Computed values

* Zr5In7Ga5Sn3 (No. 22), (101) facet: DFT (LDA) vacuum work function 4.3 eV
* Hf3N4H2 (No. 166): DFT-r2SCAN cell volume per atom 11 Å3/atom